Compound; System; Theory; H vibrational frequency (lowest of three modes, frozen lattice) [1/cm]; Intermediate frequency among the three frozen-host vibrational modes of the hydrogen atom [1/cm]; Highest of the three vibrational frequencies of H (host atoms fixed) [1/cm]
atomic H on the stepped (211) facet of Ir; hydrogen overlayer of 15.1 atoms/nm² (11 per cell), most loosely bound atom at its most stable binding site, others left adsorbed; rev-vdW-DF2; 612; 929; 1449